{"compound": "hexagonal BaGe3", "space_group": "#194", "method": "DFT (PBE)", "electronic density of states near the Fermi level (within about 0.4 eV) [states/eV per atom]": 0.309}
{"compound": "VF3", "space_group": "R-3c", "method": "BLYP", "remark": "doubtful", "electronic density of states near the Fermi level (within about 0.4 eV) [states/eV per atom]": 0.658, "spin polarisation near the Fermi level [%]": 100}
{"compound": "cubic ZrNi5", "space_group": "#216", "system": "V_{Ni}⁰ center (6-fold site), supercell of 24 atoms", "method": "optB88-vdW", "remark": "doubtful", "electronic density of states near the Fermi level (within about 0.4 eV) [states/eV per atom]": 1.100}
{"compound": "orthorhombic NbMo3S8", "space_group": "#25", "system": "V_{S}⁰ center (site 3 of 4), supercell of 24 atoms", "method": "PBE+D3(BJ)", "electronic density of states near the Fermi level (within about 0.4 eV) [states/eV per atom]": 0.207}
{"compound": "hexagonal Nb4C3N", "space_group": "#187", "method": "rev-vdW-DF2", "electronic density of states near the Fermi level (within about 0.4 eV) [states/eV per atom]": 0.644}
{"compound": "trigonal InGa2As2Sb", "space_group": "#156", "system": "Bi_{Sb} center, 1 out of 4", "method": "DFT-LDA", "electronic density of states near the Fermi level (within about 0.4 eV) [states/eV per atom]": 0.055}
{"compound": "monoclinic TiTaNbO6", "space_group": "#12", "system": "Ta_{Ti}⁰ center, supercell of 36 atoms", "method": "DFT (PBEsol)", "electronic density of states near the Fermi level (within about 0.4 eV) [states/eV per atom]": 0.270}
{"compound": "orthorhombic Pt3PdSi4", "space_group": "#26", "system": "Ga_{Pt} center (site 1 of 3), 8.33% Ga substitution", "method": "DFT-LDA", "electronic density of states near the Fermi level (within about 0.4 eV) [states/eV per atom]": 0.293}
{"compound": "orthorhombic TaTi3Si4", "space_group": "#47", "system": "Ag_{Ti} center (site 1 of 3), 1 out of 12", "method": "r2SCAN meta-GGA", "electronic density of states near the Fermi level (within about 0.4 eV) [states/eV per atom]": 0.524}
{"compound": "tetragonal BaMg2Sb2", "space_group": "#129", "method": "vdW-DF-C09", "electronic density of states near the Fermi level (within about 0.4 eV) [states/eV per atom]": 0.358}
{"compound": "hexagonal LaIr3Ge2", "space_group": "#191", "method": "r2SCAN meta-GGA", "electronic density of states near the Fermi level (within about 0.4 eV) [states/eV per atom]": 0.314}
{"compound": "hexagonal HfSeTe", "space_group": "#187", "system": "Sb_{Hf} center (next to 6 Se), biaxial ε_∥ = -0.5% on (0001), 12.5% Sb", "method": "rev-vdW-DF2", "electronic density of states near the Fermi level (within about 0.4 eV) [states/eV per atom]": 0.454}
{"compound": "orthorhombic Ta5Ge3", "space_group": "#69", "method": "r2SCAN meta-GGA", "electronic density of states near the Fermi level (within about 0.4 eV) [states/eV per atom]": 0.351}
{"compound": "body-centered cubic Rb", "system": "Sr_{Rb} center, 1 out of 32", "method": "r2SCAN meta-GGA", "electronic density of states near the Fermi level (within about 0.4 eV) [states/eV per atom]": 0.879}
{"compound": "hexagonal BaAlGe", "space_group": "#187", "system": "H_{i}⁰ center, supercell of 24 atoms", "method": "r2SCAN meta-GGA", "electronic density of states near the Fermi level (within about 0.4 eV) [states/eV per atom]": 0.393}
{"compound": "delta-Pd2Al3", "space_group": "#164", "system": "V_{Al}⁰ center (11-fold site), supercell of 30 atoms", "method": "DFT-LDA", "electronic density of states near the Fermi level (within about 0.4 eV) [states/eV per atom]": 0.298}
{"compound": "1T-PtSe2", "space_group": "P-3m1", "system": "neutral H interstitial, 27-atom cell", "method": "PBE+D3(BJ)", "electronic density of states near the Fermi level (within about 0.4 eV) [states/eV per atom]": 0.276}
{"compound": "ZrMo2 Laves phase", "system": "B_{i}⁰ center, supercell of 24 atoms", "method": "DFT (PBEsol)", "electronic density of states near the Fermi level (within about 0.4 eV) [states/eV per atom]": 0.674}
{"compound": "trigonal Ta6C2N", "space_group": "#149", "method": "DFT (PBEsol)", "electronic density of states near the Fermi level (within about 0.4 eV) [states/eV per atom]": 0.337}
{"compound": "tetragonal MoCSi", "space_group": "#107", "method": "r2SCAN meta-GGA", "electronic density of states near the Fermi level (within about 0.4 eV) [states/eV per atom]": 0.558}
{"compound": "monoclinic W2As3", "space_group": "#12", "system": "V_{W}⁰ center (6-fold site), supercell of 30 atoms", "method": "r2SCAN meta-GGA", "electronic density of states near the Fermi level (within about 0.4 eV) [states/eV per atom]": 0.370}
{"compound": "monoclinic HfTaTe4", "space_group": "#10", "system": "I_{Te} center (next to 1 Hf and 2 Ta), 12.5% I substitution", "method": "rev-vdW-DF2", "remark": "doubtful: the cells may differ in a second way, such as a distortion that only some of them made, so their differences needn't come from the stated change", "electronic density of states near the Fermi level (within about 0.4 eV) [states/eV per atom]": 0.484}
{"compound": "trigonal SnSi3CGe3", "space_group": "#156", "system": "C_{Si}⁰ center (site 1 of 3), supercell of 32 atoms", "method": "GFN1-xTB (tight binding)", "electronic density of states near the Fermi level (within about 0.4 eV) [states/eV per atom]": 0.184}
{"compound": "tetragonal CoNiAl2", "space_group": "#123", "system": "Au_{Ni} center, 25% Au substitution", "method": "vdW-DF-C09", "electronic density of states near the Fermi level (within about 0.4 eV) [states/eV per atom]": 0.518, "spin polarisation near the Fermi level [%]": -0.09, "total magnetization of the cell [μ_B]": 2.085, "maximum site-projected spin moment [μ_B]": 0.518}
{"compound": "trigonal MoSTe", "space_group": "#156", "system": "V_{Mo}⁰ center (site 4 of 4), supercell of 36 atoms", "method": "rev-vdW-DF2", "electronic density of states near the Fermi level (within about 0.4 eV) [states/eV per atom]": 0.269}
{"compound": "cubic Ta3TiC4", "space_group": "#221", "system": "Zr_{Ti} center, 1 out of 4", "method": "DFT (PBE)", "remark": "doubtful", "electronic density of states near the Fermi level (within about 0.4 eV) [states/eV per atom]": 0.327}
{"compound": "Sn2Si3C4Ge", "space_group": "Cm", "method": "optB88-vdW", "electronic density of states near the Fermi level (within about 0.4 eV) [states/eV per atom]": 0.088}
{"compound": "TaWS4", "system": "2D slab", "method": "r2SCAN meta-GGA", "electronic density of states near the Fermi level (within about 0.4 eV) [states/eV per atom]": 0.380}
{"compound": "trigonal Nb2Mo2SSe7", "space_group": "#156", "method": "PBE+D3(BJ)", "electronic density of states near the Fermi level (within about 0.4 eV) [states/eV per atom]": 0.385}
{"compound": "orthorhombic HfSnSe4", "space_group": "#74", "method": "DFT (PBEsol)", "electronic density of states near the Fermi level (within about 0.4 eV) [states/eV per atom]": 0.268}
{"compound": "trigonal TaMoSSe3", "space_group": "#156", "system": "V_{Ta}⁰ center, supercell of 24 atoms", "method": "PBE+rVV10L", "electronic density of states near the Fermi level (within about 0.4 eV) [states/eV per atom]": 0.245}
{"compound": "tetragonal InLiO", "space_group": "#123", "system": "In_{Li}⁰ center, supercell of 24 atoms", "method": "DFT-LDA", "electronic density of states near the Fermi level (within about 0.4 eV) [states/eV per atom]": 0.154}